Simulation summary

a-WO3 surface (4.1 OH nm⁻²) representing the native oxide of tungsten, reaction EtOH → OEt* + H* (by O-H scission; EtOH = ethanol), 1.46 nm² cell, gas at 10 Pa by transition-state theory on r2SCAN+rVV10 (remark: this method missed its lab check on sticking probabilities; one patch of a glass that a learned potential made; the product can fall back, so it assumes a further step that takes 1 s; with estimated vibrations) → log10 of the site-normalised net rate (s⁻¹) at 150 °C, parallel reactions not considered -5.3, log10 of the site-normalised net rate (s⁻¹) at 250 °C, parallel reactions not considered -6.8, log10 of the site-normalised net rate (s⁻¹) at 350 °C, parallel reactions not considered -7.9, log10 of the site-normalised net rate (s⁻¹) at 450 °C, parallel reactions not considered -8.6
fluorine–manganese neutral-atom pair in isolation, lowest electronic state found by scalar-relativistic r2SCAN → highest occupied one-electron energy level at an internuclear separation of 0.9 Å -4.07 eV, highest occupied one-electron energy level at an internuclear separation of 1 Å -3.82 eV, highest occupied one-electron energy level at an internuclear separation of 1.1 Å -3.34 eV, highest occupied one-electron energy level at an internuclear separation of 1.2 Å -4.22 eV, highest occupied one-electron energy level at an internuclear separation of 1.3 Å -4.30 eV, highest occupied one-electron energy level at an internuclear separation of 1.4 Å -4.38 eV
dissociative attachment process e + Nb(O)H3 → O⁻ + NbH3 in the gas phase by PBE0-D3(BJ)//ωB97X-D3(BJ) (remark: not checked against measurements; a structure keeps a stray imaginary mode) → thermodynamic threshold energy at 0 K 6.34 eV
CH4* dissociation to CH3* + H* at the (111) surface of molybdenum by rev-vdW-DF2 (remark: this method missed its lab check) → reaction barrier measured from the adsorbed reactant 0.65 eV, saddle-point energy with respect to the gaseous reactant 0.46 eV
amorphous InGaZnO4 quenched at 3 K/ps, Ga atom (bonded to 5 O at 1.87 to 2.05 Å), defect-free, quenched sample 8 by r2SCAN with semicore states (remark: such values missed their lab check; a learned potential made the glass) → ⁷¹Ga NMR quadrupolar coupling parameter C_Q 10.9 MHz
S at the coincidence heterointerface of Rh(111) on Si-terminated 3C-SiC(111), most stable interstitial site, one solute atom per 0.75 nm², matched at 4:3 surface cells, rotated by 30°, SiC strained by 0.7% and 0.7% by r²SCAN (remark: not checked against measurements; an idealized interface, with no sites tried inside the SiC) → segregation energy from substitutional solution in bulk rhodium (negative when the solute is bound) -0.08 eV
gaseous MoCl4(PMe3), name: tetrachloro(trimethylphosphine)molybdenum by ωB97M-V//ωB97X-D3(BJ) (remark: not checked against measurements) → ionisation energy (vertical) 8.35 eV, adiabatic IE 8.17 eV, vertical EA 1.94 eV, EA_ad 2.83 eV, anion vertical electron detachment energy (VEDE) 3.36 eV
amorphous HfO2 with 6.7 OH per nm², reaction [C4H10O3P]* + Ru(tmm)(CO)3 → [C4H10O3P]Ru(tmm)(CO)2* + CO (Ru(tmm)(CO)3 = tricarbonyl(trimethylenemethane)ruthenium) at a full inhibitor layer of butylphosphonic acid (bound by BuPO3H2 + OH* → PC4H10O3* + H2O; 3.3 per nm²), less one molecule per cell,, 1.19 nm² cell, gas at 10 Pa by transition-state theory on HSE06-D3(BJ)//r2SCAN+rVV10 (remark: not checked against measurements; an unconfirmed saddle; one patch of a glass that a learned potential made; with estimated vibrations) → Arrhenius activation energy at 250 °C, relative to the adsorbed state 1.92 eV, log10(k/s⁻¹) from the adsorbed state at 250 °C -5.3, base-10 logarithm of the reverse rate coefficient in s⁻¹ at 250 °C 9.0, log10 of the reaction probability at 250 °C -14.6
methylated silica glass (SiCOH) with equal numbers of methyl groups and Si atoms (simulation cell Si22C22O33H66), one CO molecule, at one cell's bottleneck, centred 1.36 Å from the nearest atom of the undisturbed glass, closest contact C to H 2.55 Å by transition-state theory on r2SCAN+rVV10 (remark: not checked against measurements; the glass is a bond-switching model; a lower path may be missing; the top is approximate, as no saddle converged; uncertain by an order of magnitude or more; a real film may be far more permeable) → log10 of that cell's dilute-gas permeability in mol/(m s Pa) at 25 °C -17.6, log10 of that cell's dilute-gas permeability in mol/(m s Pa) at 200 °C -16.5, log10 of that cell's dilute-gas permeability in mol/(m s Pa) at 400 °C -15.9
vapor-phase ligand metathesis of MoO2Br2 with SiH2I2 giving MoO2BrI and SiH2BrI by transition-state theory with Eckart tunneling on PBE0-D3(BJ)//ωB97X-D3(BJ) (remark: not checked against measurements) → log10 of the high-pressure-limit rate constant (cm³ molecule⁻¹ s⁻¹) at 100 °C -27.7, log10 of the high-pressure-limit rate constant (cm³ molecule⁻¹ s⁻¹) at 200 °C -25.1, log10 of the high-pressure-limit rate constant (cm³ molecule⁻¹ s⁻¹) at 300 °C -23.4, log10 of the high-pressure-limit rate constant (cm³ molecule⁻¹ s⁻¹) at 400 °C -22.2
amorphous indium gallium zinc oxide with an atomic ratio of In:Ga:Zn = 1:1:4, O atom (bonded to 3 Zn; to 1 In and 3 Zn without the defect; 3.46 Å from the defect) at interstitial H (charge +1; as a hydroxyl; nearest metals Zn at 2.3 Å, Zn at 2.4 Å, Zn at 2.4 Å, In at 2.5 Å and Zn at 2.6 Å) by LAK on r2SCAN geometries (remark: such values missed their lab check; a learned potential made the glass; includes a lasting rearrangement of the glass) → NQCC C_Q for ¹⁷O 2.94 MHz
4H-SiC in P63mc, Ti on Si's site, 4H polytype, charge -1, spin 1/2, on the quasi-cubic site of Si, about C1 symmetry, nucleus: Ti with 4 C at 2.02 to 2.12 Å, part of the defect and with the most spin by DD-PBE0 on HSE06 geometries (remark: transition-metal guests' couplings missed their lab check; not fully relaxed; sensitive to the k-mesh; the orbital term is left out, and may be large) → titanium-47 axial hyperfine parameter b, defined by A∥ = a + 2b 12.0 MHz
a 5-atom Mg cluster on bare cubic TaN(100), distorted, lowest heaped or upright form by GGA-PBEsol (remark: a soft, vacancy-free slab, unlike the real crystal) → d_min(Mg-Mg) in the cluster 3.02 Å, d_min to surface N 2.17 Å, ms of the cluster (Hirshfeld, net) 0.0 μB, energy to detach the cluster from the support with its shape held frozen (positive if bound) 6.01 eV
zinc-blende SiGe in F-43m, Ta on Si's site, an ordered alloy, net spin 1 μB at charge 0 and 2 μB at charge -1 by r²SCAN (remark: from an extrapolated curve; such barriers missed their lab check, and real ones can be far lower) → classical hole trapping barrier from configuration-coordinate potential energy curves, defect charge -1 before capture 1.30 eV
bixbyite indium oxide in #206, Bi_In, in its lowest form at each charge by r²SCAN (remark: the supercell may bias an open shell's anisotropy; not checked against measurements) → lowest of the three principal elastic dipole components, charge +1, Fermi level pinned to the VBM (positive = lattice dilation) 6.7 eV, intermediate principal value of the elastic dipole tensor (positive = expansive) for charge state +1, Fermi level at the VBM 7.3 eV, largest principal value of the elastic dipole tensor in charge state +1 with the Fermi level at the VBM (positive for lattice expansion) 7.6 eV
tetragonal (P42/nmc) Hf0.5Zr0.5O2 with Ti on 6.25% of the cation sites, clamped to the polar phase's (001) plane at -3% biaxial strain, in its own lowest orientation, one quasi-random Hf15Zr15Ti2O64 cell by GGA-PBEsol (remark: not checked against measurements) → minimum pseudocubic lattice parameter 4.864 Å, intermediate pseudocubic lattice parameter 5.077 Å, max(apc, bpc, cpc) 5.257 Å
5-layer stack of MoS2 in AbA BcB CaC AcA BaB stacking, sites lettered from the bottom, anions in capitals by optB86b-vdW (remark: not checked against measurements) → mean on-site electrostatic potential of layer 2 with respect to that of layer 1 (layers labeled from the bottom) -50.2 mV, mean on-site electrostatic potential of layer 3 with respect to that of layer 2 (layers labeled from the bottom) -59.3 mV, mean on-site electrostatic potential of layer 4 with respect to that of layer 3 (layers labeled from the bottom) -0.1 mV, mean on-site electrostatic potential of layer 5 with respect to that of layer 4 (layers labeled from the bottom) 50.2 mV
otherwise H-covered Si(110), band of the Si-H stretch of SiH bonded to three Si (2 modes per cell) at the reacting site before the step BH3(g) → BH2* + H* (at two bonded surface atoms (bare Si and bare Si)), 1.3 nm² cell by GGA-PBEsol (remark: not checked against measurements) → integrated IR absorption intensity per cell, polarised along the surface normal 16 km/mol
Sb-doped SiGe (F-43m, 6.25% of Ge sites substituted, 1.5×10²¹ cm⁻³), ordered alloy, periodic array of neutral dopants, at the undoped r2SCAN lattice, no spin-orbit coupling by TASK on r2SCAN geometries (remark: not checked against measurements) → carrier group velocity at the Fermi surface divided by that of the pristine host band, corrected for the array's zone folding 1.01, spectral weight retained by the unfolded band at EF 95 %, antimony admixture in the band at the Fermi energy 8.1 %, wavefunction weight of the undoped band on the replaced atom at kF 3.2 %
bare Cu(111) slab, reaction [C5H7O2]* + Ta(NMe2)5 → NMe2* + [C5H7O2]Ta(NMe2)4* (Ta(NMe2)5 = pentakis(dimethylamido)tantalum) at a full inhibitor layer of acetylacetone (enol) (bound by Hacac → C5H7O2* + ½ H2; 2.7 per nm²), less one molecule per cell,, 1.48 nm² cell, gas at 10 Pa by transition-state theory on r2SCAN+rVV10 (remark: not checked against measurements; a product has no bond to the surface, and might desorb; from a constrained structure, not a true saddle; with estimated vibrations) → log10 of the site-normalised net rate (s⁻¹) at 150 °C, parallel reactions not considered -0.1, log10 of the site-normalised net rate (s⁻¹) at 250 °C, parallel reactions not considered -0.5, log10 of the site-normalised net rate (s⁻¹) at 350 °C, parallel reactions not considered -0.7
aqueous reaction H3PO4 + H6O5Si3 (SMILES O[Si]1(O)O[SiH2]O[SiH2]O1) → Si(OH)2(OP(O)(OH)2)(OSiH2OSiH2OH), undissociated molecules at 1 mol/L in pure water, no explicit solvent by ωB97M-V/C-PCM//B3LYP-D4 (remark: checked against only a few measurements) → ΔG at 25 °C 13.0 kJ/mol
[Zr(NH3)(OH)2(H2O)5]2+ in water, dodecahedral, singlet by B3LYP-D4/C-PCM with no outer waters → Zr–N(NH3) distance 2.361 Å, length of the shortest Zr–OH bond 2.003 Å, largest Zr–O(hydroxido) bond distance 2.012 Å, length of the shortest Zr–OH₂ bond 2.300 Å, largest Zr–Ow bond distance 2.415 Å
*Al(CH3CH(CH2)CH3)3Cl → *Al(CH3CH(CH2)CH3)2Cl + *CH3CH(CH2)CH3 on Al3Sc(111) (Al/Sc termination) by optB88-vdW//rev-vdW-DF2 (remark: this method puts whole depositions too far uphill) → reaction energy with each species adsorbed separately -0.60 eV
gallium zinc oxide (amorphous, 1 Ga per 2 Zn), O atom (bonded to 4 Zn; 2.86 Å from the defect) at an O vacancy holding two H (charge 0; as two H on metals; the missing O was bonded to 1 Ga and 3 Zn; nearest metals Zn at 1.6 Å, Ga at 1.9 Å, Zn at 1.9 Å, Zn at 3.0 Å and Zn at 3.2 Å) by r²SCAN (remark: such values missed their lab check; a learned potential made the glass) → NQCC C_Q for ¹⁷O 1.69 MHz, EFG tensor asymmetry 0.44